## Y2Ir2Co (space group Immm, No. 71), P = 15 GPa
DFT-LDA results
net magnetization: 0.14 μB/atom

## La2SbSe (space group Fd-3m, No. 227), +2.4% biaxial strain parallel to (001), zero out-of-plane strain
PET-MAD-S 1.6 (machine-learned potential) results
strain energy per atom: 16.92 meV atom⁻¹
average in-plane stress (tensile positive): 3.381 GPa

## CBrN (space group I4mm, No. 107)
DFT-LDA results
V/N: 23.7 Å3/atom

## WPtS2Se2 (space group Pm, No. 6)
HSE06+D3(BJ) results
remark: doubtful: it includes the strain energy of another functional's geometry
formation energy from the elements: -0.26 eV/atom

## Hf2Nb3MoC4 (space group P3m1, No. 156)
WC results
calculated VBM–CBM gap: 0.00 eV

## In2AlSbAs2 (space group P-3m1, No. 164)
DFT-LDA results
N(E) within ~0.2 eV of EF: 0.473 states/eV per atom

## TiRhCoGa (space group I-4m2)
PET-OMat-S (machine-learned potential) results
bulk modulus K: 183 GPa

## tellurium (Te) (space group P3_121, No. 152), +2.4% uniaxial deformation along [0001]
hybrid DFT (HSE06) results
mean transverse strain ε_trans: -1.812 %

## HfRhAgSn (space group F-43m, No. 216)
MACE-MPA-0 (machine-learned potential) results
formation energy from the elements: -0.39 eV/atom

## HfVO4 (space group P4/nmm, No. 129)
DFT (PBEsol) results
formation energy from the elements: -2.83 eV/atom

## HfTiFe3Sb2 (space group R3m, No. 160)
DFT (r2SCAN) results
hole eff. mass (directional harmonic avg.): 0.620 m0
median energy of optical transitions: 2.501 eV

## BeTiIrAl (space group F-43m)
N12 results
bulk modulus K: 187 GPa